Computed values

formula	system	theory	remark	solution energy (taking up bixbyite Gd2O3 and giving off rutile TiO2) [eV per Gd]	doping-induced shift of the dopant-side vacuum level relative to the far-side vacuum level [eV]
substrate-free TiO2 film (tetragonal rutile, P42/mnm) with (110) orientation and 6 layers of cations	p(2×1), clean surfaces, 2 substitutional Gd at Ti sites with 1 O vacancy per 38 Å² cell, dopants in the surface cation layer	PBEsol on r2SCAN+rVV10 geometries	not checked against measurements; includes a lasting rearrangement of the host	0.293	-0.47